We ran DFT-r2SCAN on SiGe (F-43m) with V on 6.25% of the Si sites (1.5×10²¹ cm⁻³) (ordered alloy, periodic array of neutral dopants, at the undoped r2SCAN lattice, no spin-orbit coupling) (remark: not checked against measurements) and found that its mean energy of the majority-spin V d level in the valence band above the valence band edge is -0.56 eV, its bottom of the majority-spin V d level in the valence band (above the valence band edge) is -1.64 eV, its top of the majority-spin V-d-derived valence-band states above the valence band maximum is -0.14 eV, its occupation of the V d state in the valence band, majority-spin channel is 97 % and its share on V of the majority-spin V d level in the valence band is 56 %.